{"formula": "AgCrSnSe4", "sg": "Imma", "xc": "r2SCAN shifted to the HSE06 gap", "refractive index at long wavelengths": 3.31, "electronic permittivity": 11.0, "refractive index at 589 nm": 3.78, "birefringence at long wavelengths": 0.161, "birefringence at 589 nm": 0.127, "onset of direct absorption at 1 per μm [eV]": 0.71}